Calculated properties

crystal & symmetry & system & functional & result \\
\hline
RuYGe$_3$ & #107 & - & PET-MAD-S 1.6 (machine-learned potential) & single-crystal elastic constant C44 32.85 GPa; Poisson's ratio (Voigt–Reuss–Hill average) 0.357; polycrystalline longitudinal sound velocity 4.459 km/s; transverse sound velocity v$_t$ of the polycrystalline aggregate 2.104 km/s; Debye temperature from elastic constants 264.7 K \\
Zn$_5$HgS$_4$Te$_2$ & #146 & - & PET-OMAD-S (machine-learned potential) & G$_{Hill}$ 25.75 GPa; Hill-averaged Young's modulus 67.78 GPa; single-crystal elastic constant C11 98.50 GPa; single-crystal elastic constant C12 46.44 GPa; single-crystal elastic constant C13 37.32 GPa; single-crystal elastic constant C33 114.4 GPa \\
Sb2SeSTe & Cc & - & DFT (r2SCAN) & frequency of the lowest Γ-point optical mode (negative values denote imaginary frequencies) 28.81 cm^-1 \\
SnMgN$_2$ & #122 & - & DFT-PBEsol & cell volume per atom 13.9 Å³ per atom \\
Mo$_5$Nb$_3$ & #69 & - & DFT-PBEsol & frequency of the lowest Γ-point optical mode (negative values denote imaginary frequencies) 159.6 cm^-1; electron-phonon coupling parameter 0.270; electron MFP at 300 K 17.20 nm \\
GaZnRhIr & #216 & -3% biaxial strain parallel to (110) & r²SCAN+SOC & cell volume per atom 13.0 Å³ per atom \\
GaHgBr$_4$ & #2 & at a pressure of 1.5 GPa & r²SCAN+D3(BJ) & frequency of the lowest Γ-point optical mode (negative values denote imaginary frequencies) 24.34 cm^-1 \\
Ga$_2$Ag$_2$GeO$_6$ & #12 & - & B3LYP & calculated band gap E$_g$ 2.66 eV \\